{"formula": "clean Ir(111)", "case": "surface Ir atom (bonded to H and 9 Ir; level with the adsorbate-free surface's top heavy atom; one of 4 alike) beside reacted H2S (split into S (on Ir) and 2 × H (on Ir)), coverage 0.98 × 10¹⁴ cm⁻²", "xc": "RPBE ΔSCF on r2SCAN+rVV10 geometries", "remark": "other products may be lower", "Ir 4f7/2 core-level binding energy (CLBE, Fermi-level reference, aligned to one measured peak) [eV]": 60.36, "E_B(Ir 4f7/2) − E_B(substrate Ir 4f7/2) [eV]": -0.45}